Simulation summary

| compound | space group | method | result |
|---|---|---|---|
| BiMo₃ | I4/mmm | r2SCAN+rVV10 | energy of formation 0.1 eV per atom |
| YThCo2Sn2 | P4/nmm | r2SCAN meta-GGA | net moment 0.0 μB per atom |
| Cu₂O₆SeSi | P2₁/c | r2SCAN+rVV10 | largest atomic moment 0.65 μB; magnetisation 0.00 T; lead of parallel spins over the best other order -18 meV per magnetic atom |
| ZnIn2GeN4 | I-4 | r2SCAN meta-GGA | volume 13 Å³ per atom |
| BeCN₂ | R-3m | r2SCAN meta-GGA | density 2.51 g/cm³; energy above competing phases 324 meV/atom; cohesive energy 5.52 eV/atom |
| C₂O₆Sr₂ | Cmmm | DD-RSH-CAM with spin-orbit coupling | calculated band gap 6.3 eV |
| AlBO₄V | Pnma | r2SCAN+U | density 3.98 g/cm³; energy above competing phases 67 meV/atom |
| CoGdMnO₆Sr | P1 | r2SCAN+U | energy of formation -2.5 eV per atom |